DFT results

At the DFT (r2SCAN) level, Hf₃Pd₂AuAl₃ (P6̄2m) shows a bulk modulus B of 152 GPa.